Calculated properties

Mo incorporated on the Zn sublattice (Mo_Zn) in ZnO (q = +2, S = 1, approx. C3v) was studied in DD-PBE0 on HSE06 geometries, where its net unpaired spin on all molybdenum atoms combined equals 1.62 electrons, its net unpaired spin on all oxygen atoms combined equals 0.33 electrons and its net unpaired spin on all zinc atoms combined equals 0.06 electrons.